First-principles data

compound & space group & theory & density [g/cm³] & energy above competing phases [meV/atom] & cohesive energy [eV/atom] \\
\hline
LiSrYS$_{3}$ & #62 & r²SCAN & 3.46 & 18 & 4.94 \\